{"formula": "cubic CoRuMoNb", "sg": "F-43m", "case": "under uniaxial strain of -1.2% in the [111] direction", "xc": "DFT (r2SCAN)", "calculated band gap [eV]": 0.00}